Calculated properties

lanthanum boride (La₃B₄) (#71) by hybrid DFT (HSE06) -> density of states N(E) averaged over approximately EF ± 0.2 eV 0.520 states/eV per atom
Au₂SnBi intermetallic (#59), (100) face, 8.8 Å thin film by DFT (r2SCAN) (remark: doubtful) -> density of states N(E) averaged over approximately EF ± 0.2 eV 0.436 states/eV per atom
Co₂Pd₂Ni₅ intermetallic (#12), (100) face, 5.1 Å thin film by DFT (r2SCAN) -> density of states N(E) averaged over approximately EF ± 0.2 eV 0.888 states/eV per atom, electron spin polarization in an energy window around EF -68.91 %, highest spin magnetic moment among all atomic sites 2.233 μB
TiCoAl intermetallic (#63) by DFT (PBEsol) -> density of states N(E) averaged over approximately EF ± 0.2 eV 0.699 states/eV per atom
titanium ruthenium silicide (TiRu₅Si₄) (#123), (101) face, 5.8 Å thin film by DFT (PBEsol) -> density of states N(E) averaged over approximately EF ± 0.2 eV 0.702 states/eV per atom
SrAgIn intermetallic (#189), (10-10) face, 6.7 Å thin film by DFT (r2SCAN) (remark: doubtful) -> density of states N(E) averaged over approximately EF ± 0.2 eV 0.514 states/eV per atom
palladium germanide (Pd₃Ge₄) (#166), (11-20) face, 9.8 Å thin film by hybrid DFT (HSE06) -> density of states N(E) averaged over approximately EF ± 0.2 eV 0.284 states/eV per atom
GeSiCSn (#25), (010) face, 13.2 Å thin film by DFT (PBEsol) -> density of states N(E) averaged over approximately EF ± 0.2 eV 0.210 states/eV per atom
MgRhSi2 (Cmcm), (010) surface, 4.5 Å film by DFT (LDA) -> density of states N(E) averaged over approximately EF ± 0.2 eV 0.755 states/eV per atom
RhPt₄ intermetallic (#166) by DFT (LDA) -> density of states N(E) averaged over approximately EF ± 0.2 eV 1.834 states/eV per atom
lanthanum ruthenium iridium boride (LaRuIrB₂) (#119), (100) face, 7.8 Å thin film by DFT (PBEsol) -> density of states N(E) averaged over approximately EF ± 0.2 eV 0.508 states/eV per atom
Nb₂W intermetallic (#139) by HSE03 -> density of states N(E) averaged over approximately EF ± 0.2 eV 0.887 states/eV per atom, ⟨vF⟩ 5.726 10⁵ m/s